An N atom (in C10H24N3O3W; bonded to C and W; one of 2 alike) of the adsorbed product of the step O-W(NtBu)2(NMe2)* + O3 → O-W(NtBu)2(NMeCH2-OOOH)* (earlier: W(NtBu)2(NMe2)2 binds at O-H and loses NMe2 as HNMe2) on α-cristobalite SiO$_2$(101) surface with 4.9 single silanol groups per nm² (adsorbate coverage of 0.61 per nm²) was studied in r2SCAN on r2SCAN+rVV10 geometries (remark: the product may have lower forms), where its Q$_{Bader}$ of N (ground state) equals -1.21 e, its final-state Bader charge of N, including the core-hole charge equals -1.10 e, its number of electrons gained by the adsorbate on core-hole formation from Bader analysis, which overestimates the charge transfer equals 0.16 and its spread of initial-state N 1s binding-energy shifts over like sites (maximum minus minimum) equals 0.09 eV.

A Cl atom (bonded to 2 F, and to O of the surface) of intact adsorbed ClF3 on amorphous HfO2 with 6.7 F per nm² (coverage 0.84 per nm²) was studied in PBEsol ΔSCF on r2SCAN+rVV10 geometries (remark: its lab check passed, but had no case like this; one small patch, and a learned potential made the glass; the surface is metastable, as it has a lower form; partly dissociated, with a bond stretched by over 18%; at best metastable, as a reacted form is lower; less sure, as electrons probably drifted into a level that the hole pulls down), where its binding energy E$_b$ of the chlorine 2p3/2 level with respect to the vacuum level of the surface without adsorbates (calibrated to one measured line) equals 209.41 eV.